First-principles data

r2SCAN+rVV10 gives MeOH adsorbed on bare Pd(111) (coverage 0.95 per nm², intact) a deformation energy of the surface of 0.01 eV, a deformation energy of the adsorbate of 0.01 eV, an interaction energy of the deformed adsorbate and surface of -0.71 eV, a nonlocal dispersion term of the adsorption energy of -0.23 eV, a zero-point energy change on adsorption of 0.03 eV and a highest harmonic wavenumber of the adsorbate of 3714 cm-1.
RPBE//rev-vdW-DF2 predicts that MoBr3 adsorbed on Mo(321) (remark: the same calculation in rev-vdW-DF2 missed its lab check; some starts fell apart, so it may be short-lived) has an adsorption energy (negative if bound) of -4.10 eV and a formation energy (against Mo(s), HBr(g) and H2(g)) of -3.74 eV.
PBE0-D3(BJ)//ωB97X-D3(BJ) gives the gas-phase dissociative electron attachment e⁻ + SiMe2(CF3) → SiMe2 + CF3⁻ (remark: not checked against measurements) a thermochemical threshold energy at 0 K of 1.25 eV.
ωB97X-D3(BJ) gives gaseous SeOBr (name: bromooxoselenium) a harmonic wavenumber (mode 1 of 3 in ascending order) of 220 cm-1, a harmonic wavenumber (mode 2 of 3 in ascending order) of 315 cm-1 and a harmonic wavenumber (mode 3 of 3 in ascending order) of 974 cm-1.